- W [Pm-3n], A15 structure, in shear on (001) along [110], other stresses relaxed: r2SCAN length of the most stretched W–W bond at 17.5% shear strain 3.005 Å, length of the most stretched W–W bond at 21% shear strain 3.046 Å, length of the most stretched W–W bond at 24.5% shear strain 3.086 Å